First-principles data

compound; space group; system; method; remark; result; measured
α-quartz silica; P3_221, trigonal; -; LDA; -; calculated band gap E_g 5.77 eV; band gap 9.0 eV (quartz, approximate)
monoclinic C8H2I4O4; C2/m, monoclinic; at 4.5 GPa; r²SCAN+D3(BJ); -; conduction-band effective mass 0.98 m₀; -
PbCu2O2; I41/amd; -; MACE-MPA-0 (machine-learned potential); -; formation energy -0.76 eV atom⁻¹; -
rhombohedral Mo3NbC2N2; R-3m, rhombohedral; -; PET-MAD-S 1.6 (machine-learned potential); -; volume per atom 10.6 Å3/atom; -
orthorhombic Nd-Co-Al compound Nd2Co2Al; Immm, orthorhombic; at 20 GPa; r2SCAN; -; "density of states within about 0.2 eV of the Fermi energy 0.886 states/eV per atom; spin polarisation near the Fermi level 17.79 %; maximum site-projected spin moment 2.796 Bohr magnetons"; -
rhombohedral Ru-Ir-Co compound Ru3Ir2Co2; R-3m, rhombohedral; -; MACE-MPA-0 (machine-learned potential); -; volume per atom 13.4 Å3/atom; -
tetragonal CaSbNO2; I4/mcm, tetragonal; -; r2SCAN; -; "density 5.683 g/cm^3; ⟨d_NN⟩ 2.096 Å; lattice parameter a 5.519 Å; unit cell dimension c 7.975 Å; ⟨d⟩ from the Sb site to its 6 NNs 2.016 Å"; -
monoclinic Rb4TeSSe4; Cm, monoclinic; +2.4% biaxial strain in the (100) plane; r2SCAN; -; volume per atom 36.1 Å3/atom; -
zinc-blende cadmium sulfide; -; -; HSE06; -; direction-averaged hole mass m_h (harmonic mean) 0.369 m₀; CdS (P63mc): hole mass 0.8 m_e (300 K)
orthorhombic Ag-In compound Ag7In; Fmmm, orthorhombic; -; r2SCAN; -; "density of states within about 0.2 eV of the Fermi energy 0.274 states/eV per atom; Hill-averaged shear modulus G_H 26.37 GPa; polycrystalline Young's modulus (Hill) 72.66 GPa; Poisson's ratio (Hill) 0.378; v_L (polycrystal) 3.635 km s⁻¹; transverse wave speed c_T in a polycrystalline solid 1.612 km s⁻¹"; -
Ta4Al2CN; P-3m1; -; PBEsol; -; density of states within about 0.4 eV of the Fermi energy 0.315 states/eV per atom; -
FeSi-type ruthenium monosilicide; -; -; HSE06; -; volume per atom 12.8 Å3/atom; -
cubic RbKZnS (rubidium potassium zinc sulfide); F-43m, cubic; -; SevenNet-0 (machine-learned potential); -; formation energy -0.43 eV atom⁻¹; -
monoclinic In2HfSiO7; Cm, monoclinic; +1.6% uniaxial strain along [001], other dimensions held; G0W0+BSE; -; n(589 nm) with excitonic effects 1.923; -
tetragonal NaAgGa2Se4 (sodium silver gallium selenide); I-42m, tetragonal; -; LDA; doubtful: it includes the strain energy of another functional's geometry; formation energy -0.54 eV atom⁻¹; -
orthorhombic InGa5P6 (indium gallium phosphide); Pmm2, orthorhombic; -; PET-OMat-S (machine-learned potential); -; lowest optical-branch frequency at the BZ center (negative for an imaginary mode) 59.31 cm-1; -